compound, space group, case, functional, remark, result
TaMoCo4, P-3m1, -, PET-OMat-S (machine-learned potential), -, shear modulus (Hill average) 104.0 GPa; Young's modulus (Hill average) 267.8 GPa; elastic constant C11 376.9 GPa; elastic constant C12 131.4 GPa; elastic constant C13 132.9 GPa; elastic constant C33 339.5 GPa
C16H4F6P2S2, P-1, -, r²SCAN, -, hole mass (harmonic mean over directions) 2.859 m_e
SrBaZrVO6, F-43m, -, r²SCAN, -, magnetic moment 0.10 μB per atom
Li2SrGeS3Se, Cm, -, HSE06, -, formation energy -1.33 eV per atom
Ir4Co4Si3Ge, Pm, -, HSE06, -, density of states within about 0.4 eV of the Fermi level 0.241 states/eV per atom; spin polarisation near the Fermi level -0.88 %; largest spin moment on one atom 1.976 μB
NaAgF2, Pmma, -, r²SCAN, -, density 5.094 g/cm³; mean distance to the nearest neighbour 2.394 Å; lattice constant a 5.916 Å; lattice constant b 3.226 Å; lattice constant c 5.768 Å; mean distance from the Na site to its 6 nearest neighbours 2.402 Å
C5FeO5, C2/c, at 1 GPa, r²SCAN+D3(BJ), doubtful, hole mass (harmonic mean over directions) 5.737 m_e
manganese(III) sulfide (Mn2S3), R-3c, -1.5% biaxial strain in the (0001) plane, r²SCAN, -, density of states within about 0.2 eV of the Fermi level 0.433 states/eV per atom; largest spin moment on one atom 2.832 μB
MnFe3Pd3Ni, Pmm2, at 8 GPa, r²SCAN, -, longest distance from Fe to its first shell of neighbours 2.819 Å; change in volume -4.113 %
InAl2, P-3m1, -3% biaxial strain in the (0001) plane, r²SCAN, -, "density of states within about 0.2 eV of the Fermi level 0.382 states/eV per atom; mean Fermi velocity 13.50 10⁵ m/s; energy relative to the unstrained cell 14.59 meV/atom; mean in-plane stress, positive in tension -3.900 GPa"
Zn8Se5STe2, F222, -, LDA, doubtful: it includes the strain energy of another functional's geometry, formation energy -0.34 eV per atom
B4N2PBi, Cm, -, r²SCAN, -, density of states within about 0.2 eV of the Fermi level 0.246 states/eV per atom
Hf5NbCo4, P4/mmm, -, PBEsol, -, formation energy -0.29 eV per atom
Al5N3As2, C2, -, PBEsol, -, bulk modulus 129 GPa
La3Ni2S6, I4/mmm, -, AM05, -, theoretical band gap 0.00 eV
Ta2PdSb3, P-4m2, on the lattice of Hf2PdSb3, PBEsol, -, bulk modulus 100 GPa